| compound | space group | functional | result |
|---|---|---|---|
| orthorhombic RbCoPu<sub>2</sub>S<sub>4</sub> | Cmcm | r²SCAN | heat of formation -1.71 eV atom⁻¹ |
| orthorhombic CsPH<sub>2</sub> | Imm2 | r2SCAN+rVV10 | heat of formation -0.37 eV atom⁻¹ |
| Na2AgScI6 | R3 | r2SCAN+rVV10 | shortest Ag–I distance 2.76 angstrom; shortest Sc–I distance 2.83 angstrom; shortest Na–I distance 3.08 angstrom |
| orthorhombic Rh<sub>3</sub>PtGe<sub>2</sub> | Pmc2<sub>1</sub> | r²SCAN | mean Rh Bader volume 15.0 Å3; mean Pt Bader volume 17.1 Å3; mean Ge Bader volume 11.6 Å3 |